With PBEsol + harmonic transition-state theory on rescaled r²SCAN geometries and vibrations, we obtain for bromine interstitial migration in trigonal Ta$_{2}$N (space group P$\bar{3}$1m, no. 162) (in the (001) plane, along the fastest axis) (remark: not checked against measurements; the lowest interstitial has a host atom off its site, which may take a high barrier to reach; in the undisturbed crystal it would dissolve less, bind to vacancies more strongly and perhaps move faster; the small cell strains the interstitial, raising its energy; the small cell strains the saddle, raising its energy; most of the impurity would be trapped at vacancies, so a measured diffusivity would be lower; reaching this path from the most stable site may cost more) a log10 of the diffusion coefficient in m²/s at 100 °C of -14.7, a log10 of the diffusion coefficient in m²/s at 400 °C of -11.5, a log10 of the diffusion coefficient in m²/s at 800 °C of -10.1, a diffusion activation energy Q (from the slope of the Arrhenius plot at 400 °C) of 0.53 eV and a log10 D$_{0}$ (D$_{0}$ in m²/s, T = 400 °C) of -7.6.
With PBEsol + harmonic transition-state theory on rescaled r²SCAN geometries and vibrations, we obtain for fluorine interstitial migration in tetragonal Ta$_{4}$N$_{5}$ (space group I4/m, no. 87) (F kicks out N and occupies its site en route, parallel to [001], the direction of fastest transport) (remark: not checked against measurements; the barrier for three-dimensional diffusion is at rougher settings; one hop wasn't confirmed by a DFT saddle, so a barrier may be higher; most of the impurity would be trapped at vacancies, so a measured diffusivity would be lower) a log10 of the diffusion coefficient in m²/s at 100 °C of -48.8, a log10 of the diffusion coefficient in m²/s at 400 °C of -29.8, a log10 of the diffusion coefficient in m²/s at 800 °C of -21.0, a diffusion activation energy Q (from the slope of the Arrhenius plot at 400 °C) of 3.16 eV and a log10 D$_{0}$ (D$_{0}$ in m²/s, T = 400 °C) of -6.1.
Calculations on nitrogen interstitial migration in trigonal Ta$_{2}$C (space group P$\bar{3}$m1, no. 164) (in the (001) plane, along the fastest axis) with PBEsol + harmonic transition-state theory on rescaled r²SCAN geometries and vibrations (remark: not checked against measurements; one saddle of the network is mostly a move of host atoms, with an assumed prefactor) yield a log10 of the diffusion coefficient in m²/s at 100 °C of -43.0, a log10 of the diffusion coefficient in m²/s at 400 °C of -26.5, a log10 of the diffusion coefficient in m²/s at 800 °C of -18.9, a diffusion activation energy Q (from the slope of the Arrhenius plot at 400 °C) of 2.73 eV and a log10 D$_{0}$ (D$_{0}$ in m²/s, T = 400 °C) of -6.1.
With RPBE + harmonic transition-state theory on rescaled r²SCAN geometries and vibrations, we obtain for iodine interstitial migration in orthorhombic RhSi (space group Pnma, no. 62) (I sitting on an Si site, Si displaced, lowest-diffusivity direction, parallel to [100]) (remark: not checked against measurements; the lowest interstitial has a host atom off its site, which may take a high barrier to reach; the small cell strains the interstitial, raising its energy; the small cell strains the saddle, raising its energy; one saddle of the network is mostly a move of host atoms, with an assumed prefactor; a lower path may have been missed; most of the impurity would be trapped at vacancies, so a measured diffusivity would be lower) a log10 of the diffusion coefficient in m²/s at 100 °C of -43.4, a log10 of the diffusion coefficient in m²/s at 400 °C of -27.0, a log10 of the diffusion coefficient in m²/s at 800 °C of -19.4, a diffusion activation energy Q (from the slope of the Arrhenius plot at 400 °C) of 2.73 eV and a log10 D$_{0}$ (D$_{0}$ in m²/s, T = 400 °C) of -6.6.
With RPBE + harmonic transition-state theory on rescaled r²SCAN geometries and vibrations, we obtain for bromine interstitial migration in tetragonal Ru$_{2}$Al$_{3}$ (space group I4/mmm, no. 139) (along [001], the slowest diffusion direction) (remark: not checked against measurements; the small cell strains the interstitial, raising its energy; the small cell strains the saddle, raising its energy; most of the impurity would be trapped at vacancies, so a measured diffusivity would be lower; reaching this path from the most stable site may cost more) a log10 of the diffusion coefficient in m²/s at 100 °C of -43.7, a log10 of the diffusion coefficient in m²/s at 400 °C of -26.7, a log10 of the diffusion coefficient in m²/s at 800 °C of -18.9, a diffusion activation energy Q (from the slope of the Arrhenius plot at 400 °C) of 2.81 eV and a log10 D$_{0}$ (D$_{0}$ in m²/s, T = 400 °C) of -5.6.
Calculations on chlorine interstitial migration in trigonal W$_{2}$C (space group P$\bar{3}$1m, no. 162) (in the (001) plane, along the fastest axis) with RPBE + harmonic transition-state theory on rescaled r²SCAN geometries and vibrations (remark: not checked against measurements; the barrier for three-dimensional diffusion is at rougher settings; most of the impurity would be trapped at vacancies, so a measured diffusivity would be lower; reaching this path from the most stable site may cost more) yield a log10 of the diffusion coefficient in m²/s at 100 °C of -20.0, a log10 of the diffusion coefficient in m²/s at 400 °C of -13.9, a log10 of the diffusion coefficient in m²/s at 800 °C of -11.1, a diffusion activation energy Q (from the slope of the Arrhenius plot at 400 °C) of 1.01 eV and a log10 D$_{0}$ (D$_{0}$ in m²/s, T = 400 °C) of -6.4.
Calculations on an excess chlorine atom in a-TiN (without quantum tunnelling, averaged across cells) with PBEsol + harmonic transition-state theory on rescaled r²SCAN geometries and vibrations (remark: not checked against measurements; the glass itself settled at a site, which makes this unsure; a most stable site has a host atom moved to another place, and a lower one may have been missed; one hop may have a higher saddle; an unconverged hop may be higher; mostly host atoms move at a saddle, so the prefactor is poor; a site's energy may be too low, if the glass itself settled; the chain of hops may not join up in DFT; for H in metallic glasses such barriers are mostly above the measured ones; a learned potential made the glass; may be off by several orders of magnitude) yield a log10 of the diffusion coefficient in m²/s at 25 °C of -75.6, a log10 of the diffusion coefficient in m²/s at 100 °C of -61.8 and a log10 of the diffusion coefficient in m²/s at 400 °C of -37.4.
Calculations on iodine interstitial migration in tetragonal TiAl$_{3}$ (space group I4/mmm, no. 139) (resting configuration: I on an Al site, Al pushed out, direction of fastest diffusion, weak anisotropy) with RPBE + harmonic transition-state theory on rescaled r²SCAN geometries and vibrations (remark: not checked against measurements; the lowest interstitial has a host atom off its site, which may take a high barrier to reach; a lower, broken-up form of the interstitial isn't counted; the small cell strains the saddle, raising its energy; one saddle of the network is mostly a move of host atoms, with an assumed prefactor; a lower path may have been missed; most of the impurity would be trapped at vacancies, so a measured diffusivity would be lower; reaching this path from the most stable site may cost more) yield a log10 of the diffusion coefficient in m²/s at 100 °C of -35.3, a log10 of the diffusion coefficient in m²/s at 400 °C of -22.6, a log10 of the diffusion coefficient in m²/s at 800 °C of -16.7, a diffusion activation energy Q (from the slope of the Arrhenius plot at 400 °C) of 2.11 eV and a log10 D$_{0}$ (D$_{0}$ in m²/s, T = 400 °C) of -6.8.